Calculated properties

[r²SCAN] (0001) TiZn₆ surface (space group R3̄m), 6.9 Å film: surface energy γ = 1.18 J m-2
[HSE] (001) HfTe₂Cl₂ surface (space group C2/m), 12.9 Å film (remark: doubtful: it includes the strain energy of another functional's geometry): surface energy γ = -0.11 J m-2
[r²SCAN+SOC] (110) Ir₂ZnAl surface (space group Fm3̄m), 10.6 Å film: surface energy γ = 2.28 J m-2
[HSE] TaV2W3 (space group P4/mmm), (101) surface, 11.8 Å film (remark: doubtful: it includes the strain energy of another functional's geometry): surface energy γ = 3.30 J m-2
[vdW-DF-cx] (101̄0) Sc₃RhAl₃Si₂ surface (space group P6̄2m), 11.4 Å film (remark: doubtful: it includes the strain energy of another functional's geometry): surface energy γ = 1.82 J m-2
[HISS] (010) zinc diphosphide surface (space group Pna2₁), 10.2 Å film (remark: doubtful: it includes the strain energy of another functional's geometry): surface energy γ = 1.40 J m-2
[HSE03] (110) MgNb₂Ir₃ surface (space group P4/mmm), 6.2 Å film (remark: doubtful: it includes the strain energy of another functional's geometry): surface energy γ = 2.34 J m-2
[r²SCAN] (112̄0) Mo₂Ru₃Ni surface (space group P3m1), 5.4 Å film: surface energy γ = 2.83 J m-2
[HSE] Y6ZnSe5 (space group C2/m), (010) surface, 12.1 Å film (remark: doubtful: it includes the strain energy of another functional's geometry): surface energy γ = 0.88 J m-2
[r²SCAN] Ba6NO3F2 (space group C2/m), (010) surface, 11.7 Å film: surface energy γ = 0.41 J m-2
[r²SCAN] (100) ordered Hf₀.₈Ti₀.₂C surface (space group I4/m), 14.4 Å film: surface energy γ = 2.56 J m-2
[DFT-LDA] (100) CuClI surface (space group P1̄), 12.1 Å film (remark: doubtful: it includes the strain energy of another functional's geometry): surface energy γ = 0.37 J m-2
[r²SCAN] La2CrGa6 (space group Fm-3m), (110) surface, 12.6 Å film (remark: not the ground state): surface energy γ = 1.12 J m-2
[PET-OMat-S (machine-learned potential)] VCr3 (space group Cmcm), (001) surface, 4.0 Å film: surface energy γ = 3.03 J m-2
[GGA-PBEsol] (001) BaPdSn surface (space group P2₁3), 10.6 Å film: surface energy γ = 0.78 J m-2
[MACE-MPA-0 (machine-learned potential)] (112̄0) In₃GaPSb₃ surface (space group R3m), 6.6 Å film: surface energy γ = 0.40 J m-2
[r²SCAN] B5P2AsSb2 (space group Imm2), (010) surface, 5.1 Å film (remark: doubtful: the cells may differ in a second way, such as a distortion that only some of them made, so their differences needn't come from the stated change): surface energy γ = 1.46 J m-2
[GGA-PBEsol] (010) Ba₂GeO₂S₂ surface (space group P2₁/m), 9.2 Å film: surface energy γ = 0.48 J m-2
[HISS] (100) Ti₄Nb₄Rh surface (space group I4/mmm), 9.6 Å film (remark: doubtful: it includes the strain energy of another functional's geometry): surface energy γ = 1.95 J m-2
[r²SCAN] YRh2B2C (space group I4/mmm), (100) surface, 5.6 Å film: surface energy γ = 2.11 J m-2
[r²SCAN+SOC] (110) MoRh surface (space group P4/mmm), 5.8 Å film: surface energy γ = 3.14 J m-2
[HISS] (010) Ti₃C₂O surface (space group C2/m), 4.5 Å film (remark: doubtful: it includes the strain energy of another functional's geometry): surface energy γ = 2.89 J m-2
[HSE] RuO2 (space group P42/mnm), (110) surface, 6.3 Å film (remark: doubtful: it includes the strain energy of another functional's geometry): surface energy γ = 1.55 J m-2
[MS-PBEl] (112̄0) CaCu₂Al surface (space group R3m), 10.4 Å film (remark: doubtful: it includes the strain energy of another functional's geometry): surface energy γ = 1.11 J m-2